DFT results

Crystal, Case, Functional, Remark, Result
CH₂CH(CH₂)O on the (100) surface of iridium, -, optB88-vdW//rev-vdW-DF2, the same calculation in rev-vdW-DF2 missed its lab check, "formation energy (against CH4(g), H2O(g) and H2(g)) 1.76 eV"
an N vacancy near the interface of HfO2 on GaN(0001), "3.5 Å into the GaN from interface 2, the N face, (000-1), of GaN against HfO2, at a site bonded to 4 Ga, Fermi level at the VBM of GaN, against N2 molecules", r2SCAN, one site in one model; not checked against measurements, formation energy (charge +3) 1.03 eV; formation energy (charge +2) 1.29 eV; formation energy (charge +1) 1.48 eV; formation energy (charge 0) 4.08 eV; formation energy (charge -1) 6.53 eV
interstitial H near the interface of Al2O3 on Ge(001), "5.8 Å into the amorphous Al2O3 from interface 2, the lower (001) face of Ge against Al2O3, bonded to 1 O at charge +1, bonded to 2 Al at charge -1, Fermi level at the VBM of Ge, against H2 molecules", r2SCAN, one site in one model; its depth differs with its charge; not checked against measurements, formation energy (charge -1) 2.02 eV
SiH3SiH2SiH2 adsorbed on Si-terminated IrSi(011) (axes b < a < c) precovered with 4.4 PF3 per nm², in-plane cell area 1.57 nm², optB88-vdW//rev-vdW-DF2, the same calculation in rev-vdW-DF2 missed its lab check on clean surfaces, formation energy (against SiH4(g) and H2(g)) -0.52 eV